Simulation summary

## Ni$_3$Sb in #223, neutral interstitial N atom ($\mathrm{N_{i}}$), 32-site supercell
WC results
density of states within about 0.4 eV of the Fermi level: 0.906 states/eV per atom